Calculated properties

Formula	Symmetry	System	Functional	Mean atomic volume [Å³/atom]
tetragonal MgTi2Mo	P4/mmm, #123	-	vdW-DF3-opt2	17.4
trigonal Na2PdC2	P-3m1, #164	uniaxial strain ∥ [0001]: -3.6%	r²SCAN	17.5